crystal & symmetry & case & theory & surface energy [J/m²] & lab value \\
\hline
V3C & P6322, #182 & (20-21) facet & r²SCAN & 2.92 & - \\
CoAs & P63/mmc & (10-10) surface & r²SCAN & 1.25 & - \\
Tl3Ho5 & P63/mcm, #193 & (0001) facet & r²SCAN & 1.02 & - \\
BiPdCa & Pnma, #62 & (101) facet & r²SCAN+rVV10 & 0.81 & - \\
Nb6Zn7 & R-3m & (01-18) surface & r²SCAN & 2.23 & - \\
Th6Mn23-type Fe23Y6 & - & (110) facet & r²SCAN & 1.86 & - \\
Mn2Zr & P63/mmc, #194 & (11-22) facet & r²SCAN & 1.96 & - \\
Pt2Si3 & P63/mmc, #194 & (20-21) facet & r²SCAN & 1.22 & - \\
IrO2 & Pa-3 & (211) surface & r²SCAN & 2.14 & - \\
Ag2ZnSiTe4 & I-4 & (101) surface & r²SCAN+rVV10 & 0.41 & - \\
aluminum & P63/mmc, #194 & (0001) facet & r²SCAN & 0.60 & Al (Fm-3m): mean surface energy = 0.98 J/m² \\
FeV20Si4C7 & Cmm2, #35 & (111) facet & r²SCAN & 2.87 & - \\